HSE06 run on Hf4Sb2Te3S8 [#143] finished: computed band gap = 0.5 eV